First-principles data

[SCAN+rVV10] monoclinic RuTeSe (P2/m, No. 10): V/N = 20 Å³ per atom
[GGA-PBEsol] orthorhombic Mn3Co2PtNi2 (Fmm2, No. 42), biaxially strained by -2.4% in the (001) plane (remark: doubtful): maximum first-shell Pt–neighbour separation r_max = 2.568 Å, lattice strain perpendicular to the (001) planes = 2.228 %
[r²SCAN] NiPdHg2 (P4/mmm): DOS near EF (about ±0.2 eV) = 0.375 states/eV per atom
[rev-vdW-DF2] trigonal HfTi2Te6 (P-31m, No. 162), biaxially strained by +1.2% in the (0001) plane (remark: doubtful: the average over energy may be far from the value at the Fermi level itself, and can even change the other way): DOS near EF (about ±0.2 eV) = 0.483 states/eV per atom
[GGA-PBEsol] Y2Mg3Si2 (C2/m): elastic Debye temperature θD = 445.5 K
[BEEF-vdW] Sr4Zn (I4/mmm), -1.2% biaxial strain in the (100) plane: V/N = 44 Å³ per atom
[r²SCAN] orthorhombic Pt2Al (Pmma, No. 51): DOS near EF (about ±0.4 eV) = 0.235 states/eV per atom
[optB88-vdW] orthorhombic V5W3Pd4 (Imm2, No. 44) (remark: doubtful: it includes the strain energy of another functional's geometry): total energy minus that of the I4mm configuration in which 50% of pairs are unlike = -74.93 meV/atom
[r²SCAN] CuAu5 (C2/m): V/N = 17 Å³ per atom
[rVV10] cubic helium (Im-3m, No. 229) (remark: doubtful: two programs disagree under rVV10): V/N = 15 Å³ per atom
[LAK] tetragonal ordered Sn0.25Ge0.5Si0.25Se2 (P-4, No. 81): calculated band gap = 2.4 eV
[HSE] CsInS2 (R-3m), on the lattice of CsScS2: calculated minimum direct band gap = 3.291 eV, hole effective mass (harmonic mean over directions) = 0.655 m0
[HSE] orthorhombic ZrNiSi3 (Cmmm, No. 65), under 12 GPa pressure: V/N = 14 Å³ per atom
[LDA] cubic KMnC3N3 (Fm-3m, No. 225): DOS near EF (about ±0.4 eV) = 0.244 states/eV per atom, spin polarization near the Fermi level = -81.67 %, largest on-site spin moment = 1.349 Bohr magnetons
[GFN1-xTB (tight binding)] orthorhombic HfTaW6S12Se4 (Imm2, No. 44): DOS near EF (about ±0.4 eV) = 0.275 states/eV per atom
[HSEsol] orthorhombic MgSnO2 (Imma, No. 74): calculated band gap = 2.4 eV